Computed values

1. rhodium nickel antimonide (Rh₂NiSb) (P4/mmm): r2SCAN meta-GGA formation energy -0.23 eV atom⁻¹